DFT results

We ran r²SCAN+rVV10 on Li2CN2 (space group #139) and found that its change of the mean refractive index with pressure is 5.91 10⁻³ per GPa, its largest stress-optic coefficient is 59.04 per TPa, its largest acousto-optic figure of merit for longitudinal sound is 1.60 10⁻¹⁵ s³/kg and its largest Brillouin figure n⁷p²/ρv is 389.2 10⁻⁹ m² s/kg.
When TiGa2Sr3O8 (space group #6) is calculated with at 0 K, r²SCAN, the largest clamped Pockels coefficient r is 2.16 pm/V, the largest clamped n³r over the permittivity along the field is 0.82 pm/V and the clamped n³r in the best direction is 18.4 pm/V.